When triclinic Ag₂PtBr₅ (P-1, no. 2) is calculated with HSE06, the calculated lowest direct bandgap is 1.31 eV.
We ran r2SCAN on EuIr5 (P6/mmm) and found that its atomic volume is 17.4 A^3/atom.
When cubic BaHfF₆ (barium hexafluorohafnate) (Fm-3m, no. 225) is calculated with r2SCAN, the crystallographic density D_x is 3.66 g cm⁻³ and the cohesive energy of the solid is 5.83 eV per atom.
We ran r2SCAN on tetragonal YAu₈ (I4/mmm, no. 139) and found that its atomic volume is 18.6 A^3/atom.
When rhombohedral Cu₃Ag₂AuSi (R-3m, no. 166) is calculated with r2SCAN, the shear modulus μ is 34 GPa and the Young's modulus is 94 GPa.
When monoclinic Cd₄ZnFe₂O₇ (C2/m, no. 12) is calculated with r²SCAN+U, the atomic volume is 11.8 A^3/atom.
We ran HSE06 on orthorhombic CaAuF₇ (Imma, no. 74) and found that its calculated band gap is 3.35 eV.
We ran HSE06 on tetragonal PbO (plumbous oxide) (I4/mmm, no. 139) and found that its calculated band gap is 2.64 eV. In experiments on PbO (phase not stated), the band gap is 2.8 eV.
We ran r2SCAN on monoclinic Sb₂O₃ (antimony sesquioxide) (P2₁/c, no. 14) and found that its magnetization M is 0.00 μ_B/atom.
When Mn2Ga2O7 (Fd-3m) is calculated with r2SCAN, the formation energy is -1.84 eV per atom.
When triclinic MgBeGa₂Te₅ (P1, no. 1) is calculated with r2SCAN, the atomic volume is 30.2 A^3/atom.
We ran r2SCAN on tetragonal YMn₂B₂ (I4/mmm, no. 139) (no spin) and found that its atomic volume is 11.9 A^3/atom.
We ran r2SCAN on LiBH4 (I-42m) and found that its atomic volume is 7.6 A^3/atom.
When CsSnI2Cl (P4/mmm) is calculated with r2SCAN, the atomic volume is 43.4 A^3/atom.
We ran r²SCAN+rVV10 on monoclinic MgNiO₂(OH)₂ (P2₁/c, no. 14) and found that its crystallographic density D_x is 4.17 g cm⁻³, its energy above the convex hull of competing phases is 42 meV atom⁻¹ and its cohesive energy of the solid is 4.36 eV per atom.
We ran r2SCAN on tetragonal SrMgMn₂Ge₂ (P4/nmm, no. 129) and found that its atomic volume is 21.9 A^3/atom.